Within r²SCAN, MoAc2O5 (Pnma) is found to have an E_f of -3.05 eV per atom.

Within r²SCAN+U, V3NbO8 (C2) is found to have an E_f of -2.64 eV per atom.

Within r²SCAN, GaZr2MoN5 (P1) is found to have an E_f of -1.16 eV per atom.

Ti2RuSi (P31m) was studied in r²SCAN, where its E_f equals -0.82 eV per atom.

Sm4Ba3O9 (R3) was studied in r²SCANh, where its E_f equals -3.38 eV per atom.

Within r²SCAN, LuAl3O6 (Pnma) is found to have an E_f of -3.42 eV per atom.

Within r²SCAN, PdFe5 (Cmme) is found to have an E_f of 0.01 eV per atom.

Within r²SCAN, Co3Si5 (P-4n2) is found to have an E_f of -0.10 eV per atom.

Within r²SCAN+rVV10, CoMn3P3 (C2/m) is found to have an E_f of -0.53 eV per atom.

Within r²SCAN, BeLiAs (P4/nmm) is found to have an E_f of -0.58 eV per atom.

Mo2Se5 (C2/m) was studied in r²SCAN+rVV10, where its E_f equals -0.56 eV per atom.

Cu3Pt2Ni3 (R-3m) was studied in r²SCAN, where its E_f equals -0.09 eV per atom.

GeV2O7 (C2/c) was studied in r²SCAN+rVV10, where its E_f equals -2.30 eV per atom.

BiFr5H2 (I4/mcm) was studied in r²SCAN+rVV10, where its E_f equals -0.32 eV per atom.

Within r²SCAN+rVV10, SnZr2O6 (P42/mnm) is found to have an E_f of -3.11 eV per atom.

Al2O3 (Cc) was studied in r²SCAN, where its E_f equals -3.16 eV per atom. Measurements on Al2O3 (α, R-3c) find a formation enthalpy of -1675.7 kJ/mol.

SnIr5NiScB (Imm2) was studied in r²SCAN, where its E_f equals -0.46 eV per atom.

VPd2Au (I4/mmm) was studied in r²SCAN, where its E_f equals -0.28 eV per atom.

Within r²SCAN, CaMn3Ge (P4/nmm) is found to have an E_f of -0.32 eV per atom.

Within r²SCAN+rVV10, Pd2La2S5 (I4/m) is found to have an E_f of -1.52 eV per atom.

NiCu3Au4 (P4/mmm) was studied in r²SCAN, where its E_f equals -0.01 eV per atom.

CuFeGe (Pbcm) was studied in r²SCAN, where its E_f equals 0.12 eV per atom.

Within r²SCAN, RuAuLaO4 (Pmc21) is found to have an E_f of -1.91 eV per atom.

Within r²SCAN, NiSi3 (R-3m) is found to have an E_f of -0.25 eV per atom.